Computed values

DFT (r2SCAN) predicts that La4Sc2O9 (P3m1, No. 156) has a harmonic average of the effective mass of holes over crystal directions of 5.513 mₑ.

TASK gives K2GeSnBi2 (P3m1, No. 156) a harmonic average of the effective mass of holes over crystal directions of 0.408 mₑ.

DFT (PBEsol) predicts that ScInY2N4 (C2/m, No. 12) has a harmonic average of the effective mass of holes over crystal directions of 0.704 mₑ, a Hill shear modulus of 108.5 GPa, a modulus of elasticity (Hill average) of 270.9 GPa, a VRH Poisson's ratio of 0.248 and a longitudinal wave speed cL in a polycrystal of 7.200 km/s.

SCAN+rVV10 gives Ba4ZrSnO8 (Cmmm, No. 65) (remark: doubtful) a harmonic average of the effective mass of holes over crystal directions of 1.993 mₑ.